DFT results

Formula	Space group	Case	Theory	Result
tetragonal CaTiO3	I4/mcm	-3% biaxial strain in the (001) plane	r2SCAN	ε$_⊥$ (normal to the (001) plane) 2.065 %
Y$_2$HfScZn$_{12}$	P$\bar{6}$m2	-	MACE-MPA-0 (machine-learned potential)	V/N 17.5 Å³/atom